| Formula | Space group | Method | Remark | Formation energy per atom [eV/atom] |
|---|---|---|---|---|
| LaIn$_{2}$BiTe$_{3}$S | #6 | DFT-PBEsol | - | -0.6 |
| PdNiCl6 | R-3 | mBEEF | not the ground state; doubtful: it includes the strain energy of another functional's geometry | -0.6 |
| Ga4PAs2Sb | Pmm2 | DFT-PBEsol | - | -0.3 |
| Ba$_{2}$SrCa$_{3}$As$_{6}$ | #155 | PET-MAD-S 1.6+D3(BJ) (machine-learned potential) | - | -1.3 |